| crystal | system | method | remark | minimum energy thermochemically required for the reaction at 0 K [eV] |
|---|---|---|---|---|
| gas-phase dissociative electron attachment e⁻ + AlH(NEt2) → Al(NEt2) + H⁻ | - | r2SCAN-D4//ωB97X-D3(BJ) | not checked against measurements | 1.32 |
| the gas-phase dissociative ionization e⁻ + TeOF4 → TeF4 + O⁺ + 2 e⁻ | - | ωB97M-V//ωB97X-D3(BJ) | not checked against measurements | 15.42 |
| dissociative electron attachment to gas-phase TiOCl2 yielding Cl⁻ and TiOCl | - | B2GP-PLYP-D3(BJ)//ωB97X-D3(BJ) | not checked against measurements | 1.23 |
| reaction C2F5I(g) + e⁻ → CF2ICF2⁺(g) + F⁻(g) + e⁻ | parent molecule: pentafluoroiodoethane | B2GP-PLYP-D3(BJ)//ωB97X-D3(BJ) | not checked against measurements | 10.29 |
| dissociative ionization of gaseous SnCl3I into SnCl3 + I⁺ + 2 e⁻ by electron impact | - | r2SCAN-D4//ωB97X-D3(BJ) | not checked against measurements | 12.71 |
| reaction ZrOF(g) + e⁻ → ZrF⁺(g) + O⁻(g) + e⁻ | - | PBE0-D3(BJ)//ωB97X-D3(BJ) | not checked against measurements | 12.94 |
| the gas-phase dissociative electron attachment e⁻ + Fe(CO)3(NCMe) → Fe(CO)2(NCMe)⁻ + CO | NCMe: acetonitrile | PBE0-D3(BJ)//ωB97X-D3(BJ) | not checked against measurements; the double hybrid and the other functionals disagree | 0.60 |
| dissociative ionization of gaseous FeH2(CO) into FeH(CO) + H⁺ + 2 e⁻ by electron impact | - | B2GP-PLYP-D3(BJ)//ωB97X-D3(BJ) | not checked against measurements; a ground state's spin is unsure; spin-contaminated | 15.02 |